Computed values

| formula | symmetry | system | experiment | functional | remark | net moment [μB/atom] |
|---|---|---|---|---|---|---|
| CuMoO4 | Cmcm, No. 63 | +1.6% [100] uniaxial strain | - | r2SCAN | - | 0.17 |
| UIrGa5 | P4/mmm, No. 123 | - | - | HSE06 | - | 0.00 |
| Fe3Co4Pt3 | P3m1, No. 156 | - | - | HSE06 | - | 1.79 |
| V4Se7S | P3m1, No. 156 | FM ordering | - | LDA | - | 0.23 |
| Mn2CoPt2Pd3 | Amm2 | on the lattice of Mn2CoPt2Ni3 | - | PBEsol | - | 1.09 |
| Co4Ga3Pb | P4/mmm, No. 123 | keeping the Co4Ga3Ge lattice | - | PBEsol | - | 0.09 |
| Cu2CoCrO4 | P-3m1 | spins parallel | - | PBEsol | - | 0.38 |
| V2Pt2Se5Te3 | P3m1 | - | - | rev-vdW-DF2 | - | 0.23 |
| VSn2S6 | C2/m, No. 12 | - | - | LDA | - | 0.11 |
| C6H23N3NiO7Te | P-1, No. 2 | - | - | HSE06 | - | 0.05 |
| Mn3AuN | P-4m2, No. 115 | - | - | vdW-DF-C09 | - | 0.00 |
| TaMoCo4Al2 | P4/mmm, No. 123 | biaxial ε∥ = +0.75%, (001) plane | - | r2SCAN | - | 0.62 |
| ErLa2O4Cl | P4/mmm, No. 123 | - | - | HSE12s | not the ground state | 0.38 |
| VPtSe2Te2 | P-3m1 | on the lattice of TaPtSe2Te2 | - | PBEsol+SOC | - | 0.19 |
| NbCrSe5 | P21/m | - | - | HSE06 | - | 0.43 |
| SrFe2HfO6 | P-6m2, No. 187 | - | - | PBEsol | - | 0.98 |
| HfZrVSe6 | R3, No. 146 | - | - | MGGAC | - | 0.12 |
| Ni2Co7 | Immm, No. 71 | - | - | r2SCAN+rVV10 | - | 1.59 |
| GdCdAsO | P4/nmm, No. 129 | biaxial ε∥ = -0.8%, (001) plane | - | HSE06 | - | 1.75 |
| Cr3IrN | Pm-3m, No. 221 | - | - | HSE12s | doubtful: the run may have ended in a false, metastable or unconverged electronic or spin state | 0.17 |
| Mn3AlTe6 | Pm, No. 6 | at 3 GPa | - | PBEsol | - | 0.92 |
| Ag2FeCuP2O8 | P-4, No. 81 | +1.5% [001] uniaxial strain | - | PBEsol | - | 0.36 |
| Mn2Hg3Se2Te3 | C2/m, No. 12 | - | - | r2SCAN | - | 0.61 |
| MnIr2Al4 | R-3m, No. 166 | - | - | r2SCAN | - | 0.48 |
| Na12Li2Mn2O9 | P-3, No. 147 | - | - | r2SCAN | - | 0.40 |
| Pt3AgNi4 | P2/m, No. 10 | - | - | PBEsol | - | 0.42 |
| BiFeO3 | R-3c | - | BiFeO3 (perovskite): saturation moment per atom = 0.01 μB (in a saturating field, 5 K, weak ferromagnetism of canted antiferromagnet, epitaxial film, SQUID magnetometry) | HSE06 | - | 1.00 |
| KTlRuF6 | F-43m | - | - | SOGGA11 | - | 0.22 |
| NbFe3Te4 | P-43m, No. 215 | - | - | PBEsol | - | 1.11 |
| CrRuP | Pnma | at 7.5 GPa | - | r2SCAN | - | 0.00 |
| Ca3HfMn2O9 | P-3m1, No. 164 | - | - | r2SCAN | - | 0.00 |
| SrCaRu2O6 | P4/mmm, No. 123 | - | - | mTASK | - | 0.43 |